{"compound": "VTiTa3C5 (110) surface", "space_group": "I4mm", "system": "8.7 Å film", "method": "hybrid DFT (HSE06)", "E_vac − E_F [eV]": 3.63}
{"compound": "InZrSb2 (010) surface", "space_group": "Amm2", "system": "5.9 Å film", "method": "SCAN+rVV10", "theoretical electronic band gap [eV]": 0.00}
{"compound": "NbTlNa2O4 (100) surface", "space_group": "I-42m", "system": "11.8 Å film", "method": "hybrid DFT (HSE06)", "theoretical E_g^dir [eV]": 3.845}
{"compound": "ZrRuPdGa", "space_group": "I-4m2", "system": "(100) surface, 8.4 Å film", "method": "hybrid DFT (HSE06)", "theoretical electronic band gap [eV]": 0.00}